{"compound": "cubic Li1 Pt1 V1 Zn1", "space_group": "F-43m", "method": "PBEsol", "incompressibility [GPa]": 158}
{"compound": "tetragonal Ag4 Cu4 Rh1", "space_group": "I4/mmm", "method": "r²SCAN", "cell volume per atom [A^3/atom]": 14.3}
{"compound": "LuCo3CuC", "space_group": "P6/mmm", "system": "+1.6% uniaxial strain along [0001]", "method": "PBEsol", "average DOS within approximately ±0.4 eV of the Fermi level [states/eV per atom]": 1.008, "total energy per atom referenced to zero strain [meV atom⁻¹]": 2.784, "uniaxial stress (tension positive) [GPa]": 4.819}
{"compound": "orthorhombic Hf1 P1 Rh1", "space_group": "Pnma", "system": "(001) biaxial strain, ε = +1.5%", "method": "TM", "average DOS within approximately ±0.4 eV of the Fermi level [states/eV per atom]": 0.233}
{"compound": "3R-CuInO2", "system": "+3% shear, axes [1-100] and [11-20]", "method": "r²SCAN", "average electron effective mass [m₀]": 0.51}
{"compound": "orthorhombic Al5 As5 Ga1 Sb1", "space_group": "Pmm2", "system": "+3% shear, axes [100] and [010]", "method": "LDA", "calculated energy band gap [eV]": 0.91}
{"compound": "Hf3 S4 Se2", "system": "2D form", "method": "HSE06@PBE", "CBM depth below vacuum [eV]": 4.70}
{"compound": "Mg4Ta2O9", "space_group": "P-3", "method": "PBEsol", "average electron effective mass [m₀]": 2.24}
{"compound": "triclinic Cs3 Fr1 H4 O4", "space_group": "P1", "system": "ordered, space group P1, 40% unlike pairs", "method": "HSE06", "E − E(P1 order, 50% unlike pairs) [meV atom⁻¹]": -0.254}
{"compound": "tetragonal P1 Si1 Te2 Ti2", "space_group": "P-4m2", "method": "rVV10", "formation energy [eV/atom]": -0.62}
{"compound": "monoclinic ordered Ga0.875Al0.125N", "space_group": "Cm", "method": "GFN1-xTB (tight binding)", "cell volume per atom [A^3/atom]": 12.9}
{"compound": "monoclinic Al3 As3 Ga5 Sb5", "space_group": "Pm", "method": "PET-OMat-S (machine-learned potential)", "formation energy [eV/atom]": -0.10}
{"compound": "LiO2Br", "space_group": "Cmcm", "system": "on the lattice of LiO2Cl", "method": "rev-vdW-DF2", "mean NN distance [Å]": 1.804, "average distance from the Br site to its 2 nearest neighbors [Å]": 1.749}
{"compound": "MgAg2ZrSe4", "space_group": "I-4", "system": "+3.6% biaxial strain in the (001) plane, other dimensions held", "method": "r²SCAN", "average electron effective mass [m₀]": 0.73}
{"compound": "orthorhombic Al1 Nb4", "space_group": "Fmmm", "method": "r2SCAN+rVV10", "calculated energy band gap [eV]": 0.00}
{"compound": "orthorhombic Cd2 Hg3 S2 Te3", "space_group": "Imm2", "system": "P = 3 GPa", "method": "PET-OMat-S (machine-learned potential)", "cell volume per atom [A^3/atom]": 24.8}